When tetragonal La2Y2O [P4/mmm, No. 123] is calculated with DFT-r2SCAN, the DOS within ~0.4 eV of EF is 0.921 states/eV per atom and the highest zone-center phonon frequency of the computed cell is 367.7 1/cm.
We ran DFT-r2SCAN on tetragonal YLu3Zn2In2 [P-4m2, No. 115] and found that its aggregate compressional wave velocity VP is 3.671 km s⁻¹, its transverse acoustic velocity vT in polycrystalline form is 2.028 km s⁻¹ and its θD^el is 235.7 K.
We ran LDA (VWN) on rhombohedral Sn2ZrSe6 [R-3, No. 148] (-3.6% biaxial strain in the (0001) plane, other dimensions held) (remark: doubtful: the gap is so narrow that the bands may be crossed or inverted) and found that its calculated minimum direct band gap is 0.429 eV.
When orthorhombic Cs2La2ZnCdS6 [Amm2, No. 38] is calculated with DFT (LDA), the electron band mass is 0.33 m₀.
When cubic Ti2TaSn [Fm-3m, No. 225] is calculated with DFT-r2SCAN, the DOS within ~0.2 eV of EF is 0.782 states/eV per atom, the average electron speed at the Fermi level is 3.221 10⁵ m/s, the direction-averaged Drude plasma frequency is 3.656 eV and the directionally averaged resistivity–mean free path product is 12.40 10⁻¹⁶ Ω m².
When rhombohedral potassium niobium oxide [R3m, No. 160] is calculated with PET-OMat-S (machine-learned potential), the direction-averaged lattice contribution to the thermal conductivity at room temperature is 7.542 W/(m·K), the lattice thermal conductivity perpendicular to the c axis at room temperature is 7.793 W/(m·K), the lattice thermal conductivity κL along c at room temperature is 7.038 W/(m·K) and the isotropic average of the lattice thermal conductivity tensor at room temperature in the absence of isotopic disorder is 7.575 W/(m·K). Experimentally, KNbO3 (orthorhombic, Amm2) has a thermal conductivity of 4 W/(m K).
We ran DFT-PBEsol on trigonal ditantalum silicide [P-3m1, No. 164] and found that its average volume per atom is 17.2 Å³/atom.
When orthorhombic CaBi2 [Cmcm, No. 63] is calculated with DFT-HSE06 (remark: without LO-TO splitting), the ω_max(Γ) is 169 1/cm.